β-Si3N4 in P6_3/m, vanadium substituting for silicon, charge state -2, total spin 3/2, point group approx. Cs
functional: DD-PBE0 on HSE06 geometries
sum of N atomic spin populations: 0.31 electrons
sum of Si atomic spin populations: 0.19 electrons
sum of V atomic spin populations: 2.50 electrons